Computed values

With DFT-r2SCAN, we obtain for ZnGeO3 (Amm2) an E_form of -1.7 eV/atom. With DFT-PBEsol, we obtain for ZnLi2Br3Cl (Cm, no. 8) an E_form of -1.4 eV/atom. With DFT (LDA), we obtain for RhBaO6I (P312, no. 149) (remark: doubtful: it includes the strain energy of another functional's geometry) an E_form of -1.6 eV/atom. With DFT-PBEsol, we obtain for AlSc2P (Cmcm, no. 63) an E_form of -0.9 eV/atom. Calculations on ZrTi5C6 (P4/mmm) with PET-MAD-S 1.6 (machine-learned potential) yield an E_form of -1.0 eV/atom. With DFT-r2SCAN, we obtain for AlIn5N5As (P3m1, no. 156) an E_form of -0.2 eV/atom. With r2SCAN+D3(BJ), we obtain for AlPtMo3Ti3 (R3, no. 146) an E_form of -0.4 eV/atom. Calculations on BeBa3N2O (P4/mmm, no. 123) with DFT-r2SCAN yield an E_form of -1.4 eV/atom.